| Compound | System | Theory | Remark | Solute segregation energy to the lowest-energy site from a substitutional site in bulk Ir (negative if bound) [eV] |
|---|---|---|---|---|
| fcc Ir Σ5 (001) twist grain boundary containing Cu | A = 0.74 nm² per solute | r2SCAN meta-GGA | this method missed its lab check | -0.27 |